Computed values

atomic Cl adsorbed on Pt(111), with a quarter layer of O in fcc hollows (2×2) (0.94/nm² coverage) was studied in rev-vdW-DF2, where its shortest bond from adsorbate Cl to surface Pt equals 2.31 angstrom.